First-principles data

NpIn2Cl6 (P42/mnm)
functional: r2SCAN+U
computed band gap: 1.16 eV

CuTiF6 (copper(II) hexafluorotitanate) (C2/c)
functional: r2SCAN+U
electric field gradient Vzz at Cu: 30.1 ×10²¹ V/m²
Cu quadrupolar asymmetry parameter ηQ: 0.14
Cu quadrupolar coupling constant CQ (absolute value): 160 MHz
frequency of the uppermost Cu NQR line: 80.4 MHz
electric field gradient Vzz at Ti: 3.78 ×10²¹ V/m²
Ti quadrupolar asymmetry parameter ηQ: 0.33

Ir2Ba5O9 (P321)
functional: DFT-r2SCAN
total magnetic moment per atom: 0.00 μB per atom

Tc2AgRbO8 (C2/m)
functional: r2SCAN + spin-orbit coupling
valence-band spin splitting: 0.00 meV
valence-band spin-splitting coefficient α: 0.00 eV Å
conduction-band spin splitting Δc: 0.00 meV
spin-splitting parameter α of the conduction band: 0.00 eV Å

CaFeZn2H8 (P-3)
functional: DFT-r2SCAN
ΔEf: -0.19 eV atom⁻¹

Pt2ZnO6 (P-31m)
functional: DFT-r2SCAN
O quadrupolar coupling constant CQ (absolute value): 6.21 MHz
frequency of the uppermost O NQR line: 1.83 MHz

Bi3SnZnLa2 (P-4m2)
functional: r2SCAN+rVV10
occupied Bi 6p band centre relative to EF: -2.12 eV

AuCs2PS4 (Pbcm)
functional: r2SCAN+rVV10
conduction-band effective mass: 0.72 m_e

NiBa3C4 (C2/m)
functional: DFT-r2SCAN
Ba 5p orbital occupancy per atom: 6.0
occupied Ba 5p band centre relative to EF: -14.18 eV
Ni 3d orbital occupancy per atom: 8.9
occupied Ni 3d band centre relative to EF: -2.10 eV
C 2p orbital occupancy per atom: 3.5
occupied C 2p band centre relative to EF: -4.68 eV

TiZrGe (P-62m)
functional: DFT-r2SCAN
ΔEf: -0.82 eV atom⁻¹

KGaCl4 (Pnma)
functional: r2SCAN+rVV10 shifted to the HSE06 gap
RI at 589 nm (along a): 1.67
index of refraction along b at a wavelength of 589 nm: 1.66
n (E ∥ c, λ = 589 nm): 1.66

C18H32MnN2O8P2 (P-1)
functional: r2SCAN+rVV10 shifted to the HSE06 gap
computed offset of the absorption onset above the band gap: 0.04 eV
direct absorption edge (α = 10 μm⁻¹): 5.41 eV
α_direct at λ = 589 nm: 0.00 per μm
maximum theoretical PV efficiency for a 0.5-micrometer-thick absorber (direct absorption only): 3.9 %

NpKRbO4 (I4mm)
functional: r2SCAN+U
volume: 18.1 Å3/atom

YPaS3 (Pnma)
functional: DFT-r2SCAN
distance between the nearest yttrium and sulfur atoms: 2.75 angstrom
distance between the nearest protactinium and sulfur atoms: 2.76 angstrom

C6H14N4S2 (P-1)
functional: r2SCAN+rVV10
S 3p orbital occupancy per atom: 4.3
centroid of the occupied S 3p PDOS (E_VBM = 0): -1.63 eV

In3AgLa2 (Cm)
functional: DFT-r2SCAN
electric field gradient Vzz at Ag: 3.74 ×10²¹ V/m²
Ag quadrupolar asymmetry parameter ηQ: 0.62